Computed values

compound & symmetry & case & functional & remark & result \\
\hline
monoclinic PtZrSSe3 & Pm & - & DFT (LDA) & - & reciprocal of the direction-averaged inverse hole effective mass 0.637 m0 \\
tetragonal W4V5 & I4/mmm & titanium-on-vanadium substitution (Ti_V) (8-fold site), on 1 of 15 sublattice sites & DFT (r2SCAN) & - & cell length a 9.206 angstrom; unit cell dimension c 3.082 angstrom; average distance from the impurity site to the 8 nearest atoms 2.691 angstrom; lattice volume change on a per-atom basis 0.831 % \\
tetragonal ScRbO2 (110) surface & I-42d & film thickness 4.2 Å & hybrid DFT (HSE06) & - & γ_surf 0.99 J m-2 \\
monoclinic Ni8Fe3Mn & C2 & - & DFT-PBEsol & - & cell length a 4.930 angstrom; lattice parameter b 4.931 angstrom; unit cell dimension c 10.95 angstrom \\
monoclinic BiMgS2Br (100) surface & C2/m & film thickness 18.9 Å & hybrid DFT (HSE06) & - & calculated bandgap 2.08 eV \\
rhombohedral MnC2O6 & R-3 & atomically thin sheet, 2L & PBEsol+DMFT & - & calculated bandgap 2.22 eV \\
trigonal Zn4Pd2Pt3 (11-20) surface & P-3m1 & film thickness 8.5 Å & r2SCAN+D3(BJ)-ATM & - & vacuum work function 4.89 eV \\
hexagonal Bi2TiZr6 & P-62m & - & AM05 & - & average DOS within approximately ±0.4 eV of the Fermi level 0.831 states/eV per atom \\
trigonal Al2ScSi2 & P-3m1 & manganese-on-scandium substitution (Mn_Sc), 11.1% Mn-doped & BEEF-vdW & - & average DOS within approximately ±0.4 eV of the Fermi level 0.333 states/eV per atom; spin polarisation in the vicinity of the Fermi level -4.63 %; total spin moment per cell 4.274 μB; largest local magnetic moment (spin contribution) 3.777 μB \\
orthorhombic ScSbTe & Pnma & - & PET-OMAD-S (machine-learned potential) & - & bulk modulus K 67 GPa \\
tetragonal Au3V2 & P4/nmm & palladium-on-gold substitution (Pd_Au) (site 2 of 3), on 1 of 24 sublattice sites & DFT-PBEsol & not the ground state & ΔE_sub -0.47 eV \\
monoclinic Sn3Rh4Sb & Pm & - & hybrid DFT (HSE06) & - & average DOS within approximately ±0.4 eV of the Fermi level 0.333 states/eV per atom \\